Simulation summary

Calculations on the (112̄0) facet of trigonal MgBe₂P₂ (P3̄m1) (film thickness 10.9 Å) with LAK yield an ionization potential of 5.0 eV.
With HSE06, we obtain for the Zn_Cu defect in rhombohedral Ba₂Pd₆CuP (R3̄m) (1 in every 4 substituted) a ΔE_sub of -0.7 eV.